First-principles data

When BaP [P-6m2, No. 187] (fixed CaP cell) is calculated with HSE, the calculated band-gap energy is 0.0 eV.
When TiS (titanium monosulfide) [P-6m2, No. 187] (under +1.5% shear between [1-100] and [0001]) is calculated with GGA-PBEsol, the lowest Γ-point phonon frequency excluding acoustic modes (imaginary reported as negative) is 341.2 1/cm.
When Na<sub>2</sub>SnO<sub>3</sub> (sodium stannate) [C2/c, No. 15] is calculated with GGA-PBEsol (remark: without LO-TO splitting), the highest Γ-point phonon frequency is 668 1/cm.
When Ba<sub>3</sub>Ta<sub>2</sub>O<sub>8</sub> [R-3m, No. 166] is calculated with mBEEF, the calculated band-gap energy is 5.5 eV.
When HfTiHg [P4/nmm, No. 129] is calculated with GGA-PBEsol, the V/N is 19 Å³ per atom.
When Cd<sub>2</sub>TaAlB<sub>8</sub> [P6/mmm, No. 191] is calculated with AM05, the enthalpy of formation is 0.0 eV/atom.
We ran AM05 on Rb<sub>2</sub>PdF<sub>2</sub>Cl<sub>2</sub> [Pmm2, No. 25] and found that its calculated band-gap energy is 1.4 eV.
We ran r²SCAN on TaNi<sub>2</sub>Al [Immm, No. 71] and found that its calculated band-gap energy is 0.0 eV. In experiments on TaNi2Al (Heusler, Fm-3m), the band gap is 0 eV (a metal, no gap).